| compound | case | functional | remark | result |
|---|---|---|---|---|
| amorphous InGaZnO4 (cooled at 3 K/ps) | O atom (bonded to 2 In, 1 Ga and 1 Zn at 1.91 to 2.54 Å), defect-free, quenched sample 8 | DFT-r2SCAN | such values missed their lab check; a learned potential made the glass | ¹⁷O C_Q 3.89 MHz; electric field gradient asymmetry parameter 0.44 |
| amorphous In-Ga-Zn oxide (In:Ga:Zn = 5:1:6) | O atom (bonded to 1 In and 3 Zn; 3.50 Å from the defect) at an O vacancy (charge 0; the missing O was bonded to 1 In and 3 Zn; nearest metals In at 1.5 Å, Zn at 1.8 Å, Zn at 1.9 Å, Zn at 2.6 Å and Zn at 3.0 Å) | HSE06 on r2SCAN geometries | such values missed their lab check; a learned potential made the glass | ¹⁷O C_Q -3.61 MHz |
| amorphous In-Ga-Zn oxide (In:Ga:Zn = 1:2:1) | O atom (bonded to 3 Ga and 1 Zn; to 2 Ga and 1 Zn without the defect; 3.27 Å from the defect) at an O vacancy holding one H (charge -1; as H on metal; the missing O was bonded to 3 Ga; nearest metals In at 1.6 Å, Zn at 1.7 Å, In at 2.6 Å, Ga at 2.7 Å and Zn at 3.9 Å) | HSE06 on r2SCAN geometries | such values missed their lab check; a learned potential made the glass; metals trap two of the electrons, and in HSE06 such forms are almost never as stable as charge +1 | ¹⁷O C_Q 2.70 MHz |
| amorphous In-Ga-Zn oxide (In:Ga:Zn = 1:4:1) | O atom (bonded to 1 In and 2 Ga; 3.85 Å from the defect) at an O vacancy holding one H (charge -1; as H on metal; the missing O was bonded to 1 In and 2 Ga; nearest metals Ga at 1.5 Å, In at 1.6 Å, Ga at 2.3 Å, Ga at 3.3 Å and Zn at 3.6 Å) | LAK on r2SCAN geometries | such values missed their lab check; a learned potential made the glass; metals trap two of the electrons, and in HSE06 such forms are almost never as stable as charge +1 | ¹⁷O C_Q 6.59 MHz |